DFT results

According to r2SCAN+D3(BJ)+SOC, the (111) face of Cu3Au-type InPt3 (6.9 Å slab) has a surface formation energy of 1.88 J m⁻².